{"compound": "ordered Ge0.5Si0.5O2", "space_group": "#173", "system": "at 6 GPa", "method": "GGA-PBE", "change in volume [%]": -10.96}
{"compound": "wurtzite GeC", "space_group": "P63mc", "system": "at 1.5 GPa", "method": "GGA-PBEsol", "change in volume [%]": -0.782}
{"compound": "Li2TaSbO6", "space_group": "#83", "system": "at 6 GPa", "method": "GGA-PBE", "change in volume [%]": -3.625}
{"compound": "smithsonite (ZnCO3)", "space_group": "#167", "system": "at 20 GPa", "method": "GGA-PBEsol", "change in volume [%]": -11.31}
{"compound": "HgSiBi2", "space_group": "#156", "system": "at 4.5 GPa", "method": "GGA-PBEsol", "change in volume [%]": -8.885}
{"compound": "MnGeO3", "space_group": "#161", "system": "at 7.5 GPa", "method": "r²SCAN", "remark": "not the ground state", "change in volume [%]": -3.404}
{"compound": "lanthanum lutetium aluminum oxide (LaLuAl2O6)", "space_group": "#121", "system": "at 1.5 GPa", "method": "GGA-PBE", "change in volume [%]": -0.775}
{"compound": "Sb2S2Te", "space_group": "#139", "system": "at 2 GPa", "method": "GGA-PBE", "change in volume [%]": -3.800}
{"compound": "lead mercury tin sulfide (Pb3HgSnS5)", "space_group": "#107", "system": "at 1 GPa", "method": "GGA-PBEsol", "change in volume [%]": -1.643}
{"compound": "magnesium tin zinc oxide (MgSnZn2O4)", "space_group": "#111", "system": "at 8 GPa", "method": "GGA-PBE", "change in volume [%]": -6.394}
{"compound": "PbMg3S4", "space_group": "R3m", "system": "at 3 GPa", "method": "GGA-PBE", "change in volume [%]": -5.518}
{"compound": "RuCoNiSi6", "space_group": "I4mm", "system": "at 6 GPa", "method": "GGA-PBEsol", "change in volume [%]": -3.100}
{"compound": "Sb2Te3", "space_group": "#166", "system": "at 2 GPa", "method": "PBE+D3(BJ)", "change in volume [%]": -4.107}
{"compound": "GeBi3SbTe7", "space_group": "#156", "system": "at 1 GPa", "method": "rev-vdW-DF2", "change in volume [%]": -2.678}
{"compound": "scandium yttrium aluminum oxide (ScYAl2O6)", "space_group": "#164", "system": "at 10 GPa", "method": "GGA-PBE", "change in volume [%]": -4.842}
{"compound": "MoReS2Te2", "space_group": "P-6m2", "system": "at 3 GPa", "method": "PBE+D3(BJ)", "change in volume [%]": -4.921}